We ran transition-state theory on rev-vdW-DF2//r2SCAN+rVV10 on the etch step (*Ge)(*Si)GeF2 + HF(g) → (*Si)GeF3 + *GeH (HF breaking the Ge-Ge back bond; once the site has reacted with 1 F2) on (2×1) Si0.5Ge0.5(100) with one fluorine atom chemisorbed on each atom of the surface dimers (at the Ge that starts bonded to F at 1.72, F at 1.78, Si at 2.40 and Ge at 2.43 Å, whose 2.43 Å bond breaks, 1.22 nm² cell) (remark: r2SCAN+rVV10 missed its lab check on barriers; one random arrangement of the alloy) and found that its log10 reaction rate (s⁻¹ per free site, from gas, 1 Torr, 25 °C) is -20.3, its log10 reaction rate (s⁻¹ per free site, from gas, 1 Torr, 250 °C) is -10.4, its log10 reaction rate (s⁻¹ per free site, from gas, 1 Torr, 600 °C) is -5.1, its log10 of the rate constant in s⁻¹ for passage from the adsorbed state through the TS at 25 °C is -17.8, its log10 of the rate constant in s⁻¹ for passage from the adsorbed state through the TS at 250 °C is -4.9 and its log10 of the rate constant in s⁻¹ for passage from the adsorbed state through the TS at 600 °C is 2.1.
We ran transition-state theory on RPBE//r2SCAN+rVV10 on the etch step (*O)SiF3 + HF(g) → *OH + SiF4(g) (HF breaking the last Si-O back bond; once the site has reacted with 2 HF) on (10-10) α-quartz SiO2 bearing 7.6 vicinal OH groups per nm² (1.31 nm² cell) (remark: r2SCAN+rVV10 missed its lab check on barriers) and found that its log10 reaction rate (s⁻¹ per free site, from gas, 1 Torr, 25 °C) is -18.3, its log10 reaction rate (s⁻¹ per free site, from gas, 1 Torr, 250 °C) is -9.6, its log10 reaction rate (s⁻¹ per free site, from gas, 1 Torr, 600 °C) is -4.9, its log10 of the rate constant in s⁻¹ for passage from the adsorbed state through the TS at 25 °C is -11.6 and its log10 of the rate constant in s⁻¹ for passage from the adsorbed state through the TS at 250 °C is -1.4.
We ran transition-state theory on rev-vdW-DF2//r2SCAN+rVV10 on the reaction Ni(CO)4 → Ni(CO)3* + CO (neutral ligand's displacement) on hydroxylated α-Al2O3(0001) with 15.3 bridging OH/nm² (1.37 nm² cell) (remark: not checked against measurements) and found that its base-10 logarithm of the per-site rate (s⁻¹, per free site) of barrier crossing from the gas at 1 Torr and 100 °C is -6.8, its base-10 logarithm of the per-site rate (s⁻¹, per free site) of barrier crossing from the gas at 1 Torr and 200 °C is -4.8, its base-10 logarithm of the per-site rate (s⁻¹, per free site) of barrier crossing from the gas at 1 Torr and 300 °C is -3.4, its base-10 logarithm of the per-site rate (s⁻¹, per free site) of barrier crossing from the gas at 1 Torr and 400 °C is -2.4, its common logarithm of the rate constant in s⁻¹ for the adsorbed reactant to cross the barrier at 100 °C is 0.4 and its common logarithm of the rate constant in s⁻¹ for the adsorbed reactant to cross the barrier at 200 °C is 3.3.
When the reaction O-InCl2* + H2O → O-InCl(OH)* + HCl (co-reactant's ligand exchange; following O-H* + InCl3 → O-InCl2* + HCl; the grafted In is bonded to one O and one OH of the surface) on hydroxylated bixbyite In2O3(111), OH_br density = 3.4 nm⁻² (br = bridging) (1.78 nm² cell) is calculated with transition-state theory on ωB97M-V//r2SCAN+rVV10 (remark: r2SCAN+rVV10 missed its lab check on barriers; a higher saddle may lie on the way; the products lie above the transition state; the saddle may be that of another motion), the base-10 logarithm of the per-site rate (s⁻¹, per free site) of barrier crossing from the gas at 1 Torr and 200 °C is -3.2, the base-10 logarithm of the per-site rate (s⁻¹, per free site) of barrier crossing from the gas at 1 Torr and 300 °C is -2.1, the base-10 logarithm of the per-site rate (s⁻¹, per free site) of barrier crossing from the gas at 1 Torr and 400 °C is -1.2, the common logarithm of the rate constant in s⁻¹ for the adsorbed reactant to cross the barrier at 100 °C is -7.6, the common logarithm of the rate constant in s⁻¹ for the adsorbed reactant to cross the barrier at 200 °C is -2.9 and the common logarithm of the rate constant in s⁻¹ for the adsorbed reactant to cross the barrier at 300 °C is 0.2.
When the reaction GaH(g) + H* → GaH2* (insertion in a surface bond) at a surface N atom on H-precovered AlN(000-1) (H on three top atoms in four, 1.00 nm² cell) is calculated with transition-state theory on rev-vdW-DF2//r2SCAN+rVV10 (remark: not checked against measurements), the base-10 logarithm of the per-site rate (s⁻¹, per free site) of barrier crossing from the gas at 1 Torr and 1100 °C is 3.6, the base-10 logarithm of the per-site rate (s⁻¹, per free site) of barrier crossing from the gas at 1 Torr and 1350 °C is 3.6, the base-10 logarithm of the per-site rate (s⁻¹, per free site) of barrier crossing from the gas at 1 Torr and 1600 °C is 3.7, the common logarithm of the rate constant in s⁻¹ for the adsorbed reactant to cross the barrier at 1100 °C is 9.0, the common logarithm of the rate constant in s⁻¹ for the adsorbed reactant to cross the barrier at 1350 °C is 9.7 and the common logarithm of the rate constant in s⁻¹ for the adsorbed reactant to cross the barrier at 1600 °C is 10.2.
We ran transition-state theory on rev-vdW-DF2//r2SCAN+rVV10 on the etch step F2(g) → F (on the site's own Si and its neighbour Si) + F (on the site's own Si), with the surface's Si-Si parted (the first reaction of F2 near the Si-Si back bond of (*Si)(*SiF)SiF2; once the site has reacted with 1 F2) on F-covered Si(110) with one adatom bound to each topmost Si (1.25 nm² cell) (remark: r2SCAN+rVV10 missed its lab check on barriers; another bond may react more easily) and found that its log10 reaction rate (s⁻¹ per free site, from gas, 1 Torr, 25 °C) is 4.8, its log10 reaction rate (s⁻¹ per free site, from gas, 1 Torr, 250 °C) is 4.3 and its log10 reaction rate (s⁻¹ per free site, from gas, 1 Torr, 600 °C) is 4.1.
We ran transition-state theory on rev-vdW-DF2//r2SCAN+rVV10 on the etch step (*N)2(*NH)SiCl + H2O(g) → (*N)2(*NH)Si(OH) + HCl(g) (H2O replacing Cl) on NH2/NH-terminated β-Si3N4(0001) (6.0 NH2/nm², 6.0 NH/nm²) (1.50 nm² cell) (remark: r2SCAN+rVV10 missed its lab check on barriers; the saddle may be that of another motion) and found that its log10 reaction rate (s⁻¹ per free site, from gas, 1 Torr, 25 °C) is -16.2, its log10 reaction rate (s⁻¹ per free site, from gas, 1 Torr, 250 °C) is -7.7, its log10 reaction rate (s⁻¹ per free site, from gas, 1 Torr, 600 °C) is -3.0, its log10 of the rate constant in s⁻¹ for passage from the adsorbed state through the TS at 25 °C is -12.4, its log10 of the rate constant in s⁻¹ for passage from the adsorbed state through the TS at 250 °C is -1.4 and its log10 of the rate constant in s⁻¹ for passage from the adsorbed state through the TS at 600 °C is 4.4.
When the reaction AsH3(g) → AsH2* + H* (dissociative adsorption; AsH2 goes to the Ga atom and H to the As atom) at two top atoms that face each other across a trough (bare Ga and bare As) on adsorbate-free GaAs(110) (1.35 nm² cell) is calculated with transition-state theory on rev-vdW-DF2//r2SCAN+rVV10 (remark: r2SCAN+rVV10 missed its lab check on barriers), the base-10 logarithm of the per-site rate (s⁻¹, per free site) of barrier crossing from the gas at 1 Torr and 400 °C is 2.8, the base-10 logarithm of the per-site rate (s⁻¹, per free site) of barrier crossing from the gas at 1 Torr and 550 °C is 2.7, the base-10 logarithm of the per-site rate (s⁻¹, per free site) of barrier crossing from the gas at 1 Torr and 700 °C is 2.7, the common logarithm of the rate constant in s⁻¹ for the adsorbed reactant to cross the barrier at 400 °C is 9.7, the common logarithm of the rate constant in s⁻¹ for the adsorbed reactant to cross the barrier at 550 °C is 10.2 and the common logarithm of the rate constant in s⁻¹ for the adsorbed reactant to cross the barrier at 700 °C is 10.5.
We ran transition-state theory on rev-vdW-DF2//r2SCAN+rVV10 on the etch step (*C)3CH + HCl(g) → (*C)3CCl + H2(g) (HCl replacing H) on diamond(111), with one H on each top C atom (0.88 nm² cell) (remark: r2SCAN+rVV10 missed its lab check on barriers; the saddle may be that of another motion) and found that its log10 reaction rate (s⁻¹ per free site, from gas, 1 Torr, 25 °C) is -36.0, its log10 reaction rate (s⁻¹ per free site, from gas, 1 Torr, 250 °C) is -18.5, its log10 reaction rate (s⁻¹ per free site, from gas, 1 Torr, 600 °C) is -8.8 and its log10 of the rate constant in s⁻¹ for passage from the adsorbed state through the TS at 25 °C is -29.9.
We ran transition-state theory on ωB97M-V//r2SCAN+rVV10 on the ligand transfer F* + SiH4 → H* + SiH3F, which hands H to a top Zn atom (originally bonded to 4 F and 1 O) on fluorine-passivated wurtzite ZnO(10-10) with 11.9 fluorine atoms per nm² (1.34 nm² cell) (remark: r2SCAN+rVV10 missed its lab check on barriers; the surface is metastable, as it has a lower form) and found that its log10 of the rate per empty site in s⁻¹ for gas-phase reactant at 1 Torr crossing the barrier at 150 °C is -3.1, its log10 of the rate per empty site in s⁻¹ for gas-phase reactant at 1 Torr crossing the barrier at 250 °C is -2.1, its log10 of the rate per empty site in s⁻¹ for gas-phase reactant at 1 Torr crossing the barrier at 350 °C is -1.3, its lg(k/s⁻¹) at 150 °C, reactant already adsorbed is 3.2, its lg(k/s⁻¹) at 250 °C, reactant already adsorbed is 4.8 and its lg(k/s⁻¹) at 350 °C, reactant already adsorbed is 5.9.
When the etch step (*Ge)3GeCl + Cl2(g) → (*Ge)2GeCl2 + *GeCl (Cl2 breaking the Ge-Ge back bond) on H-covered Ge(111) with one adatom bound to each topmost Ge (1.25 nm² cell) is calculated with transition-state theory on RPBE//r2SCAN+rVV10 (remark: r2SCAN+rVV10 missed its lab check on barriers; a lower path may exist), the log10 reaction rate (s⁻¹ per free site, from gas, 1 Torr, 25 °C) is -14.5, the log10 reaction rate (s⁻¹ per free site, from gas, 1 Torr, 250 °C) is -7.1 and the log10 reaction rate (s⁻¹ per free site, from gas, 1 Torr, 600 °C) is -3.1.
When the etch step (*N)(*O)2Si(OH) + H2O(g) → (*O)2Si(OH)2 + *NH (H2O breaking the Si-N back bond, with a neighbouring group of the surface as the proton's relay) on amorphous Si2N2O with NH2, OH and NH surface densities of 1.7, 3.4 and 3.4 nm⁻², respectively (at the Si that starts bonded to O at 1.62, O at 1.63, O at 1.63 and N at 1.71 Å, whose 1.71 Å bond breaks, 1.18 nm² cell) is calculated with transition-state theory on HSE06-D3(BJ)//r2SCAN+rVV10 (remark: r2SCAN+rVV10 missed its lab check on barriers; a higher saddle may lie on the way; a lower path may exist; its edge-sharing tetrahedra may be unusually reactive; one patch of a glass that a learned potential made; one site of one small amorphous model; the surface is metastable, as it has a lower form), the log10 reaction rate (s⁻¹ per free site, from gas, 1 Torr, 250 °C) is -3.3, the log10 reaction rate (s⁻¹ per free site, from gas, 1 Torr, 600 °C) is -1.5, the log10 of the rate constant in s⁻¹ for passage from the adsorbed state through the TS at 25 °C is -9.9, the log10 of the rate constant in s⁻¹ for passage from the adsorbed state through the TS at 250 °C is -0.4 and the log10 of the rate constant in s⁻¹ for passage from the adsorbed state through the TS at 600 °C is 4.6.
We ran transition-state theory on RPBE//r2SCAN+rVV10 on the reaction SiH4(g) → SiH3* + H* (dissociative adsorption; SiH3 goes to the As atom and H to the In atom) at two bonded surface atoms (bare In and bare As) on adsorbate-free InAs(110) (1.57 nm² cell) (remark: r2SCAN+rVV10 missed its lab check on barriers) and found that its base-10 logarithm of the per-site rate (s⁻¹, per free site) of barrier crossing from the gas at 1 Torr and 400 °C is -8.9, its base-10 logarithm of the per-site rate (s⁻¹, per free site) of barrier crossing from the gas at 1 Torr and 550 °C is -6.7 and its base-10 logarithm of the per-site rate (s⁻¹, per free site) of barrier crossing from the gas at 1 Torr and 700 °C is -5.2.